With RPBE on rescaled r2SCAN geometries, we obtain for brittle cleavage along a (111) sheet of Re solutes occupying Rh lattice sites in Rh (rhodium metal) (Fm-3m) (4.0 Re atoms/nm² (1 per 4 primitive surface cells), charge-neutral supercell, cleaved between atomic layers 2.19 Å apart) (remark: the same calculation in r2SCAN missed its lab check; may be of another magnetic state) a change in relaxed cleavage energy per rhenium atom (energy of segregation from the crystal to the cleaved surface, negative means embrittlement) of 0.55 eV and a relative change in relaxed work of separation with respect to the pure crystal of 9.3 %.